formula, space group, case, method, computed VBM–CBM gap [eV], experiment
Li1 Rb2 S4 V1, Fddd, "(010)-oriented surface, film thickness 13.0 Å", HISS, 2.7, -
Hg, P6₃/mmc, "(101̄0)-oriented surface, film thickness 11.0 Å", hybrid DFT (HSE06), 0.0, "bulk Hg (solid, R-3m): band gap = 0 eV (a metal, no gap)"
As1 F2 O1 Sb1 Sr2 Ti2, I4mm, "(100)-oriented surface, film thickness 6.1 Å", hybrid DFT (HSE06), 0.0, -
12H-CdI₂, P3̄m1, "ultrathin sheet, number of layers: 2", HSEsol, 3.3, bulk CdI2 (phase not stated): band gap = 3.5 eV